First-principles data

Formula  Space group  Case  Functional  Density of electronic states g(E) within roughly 0.4 eV on either side of the Fermi level [states/eV per atom]  Spin polarisation in the vicinity of the Fermi level [%]  M_tot per cell [μ_B]  Largest local spin magnetic moment μ_spin [μ_B]
TaNbCo3Al3  P4mm  neutral Ta-on-Nb antisite, 32-atom cell  DFT-r2SCAN  0.605  -7.38  13.85  1.426